Crystal, Space group, System, Method, Remark, Result
lead tin sulfide (Pb4Sn3S7), No. 8, "neutral missing Pb atom (site 3 of 4), relative to the pure elements, supercell of 42 atoms", LDA, doubtful: it includes the strain energy of another functional's geometry, defect formation enthalpy ΔHf 1.86 eV
Y6FeSn2, P-62m, "(10-10) surface, 7.0 Å film", PBEsol, -, DOS near EF (about ±0.2 eV) 1.071 states/eV per atom; spin polarization near EF -0.84 %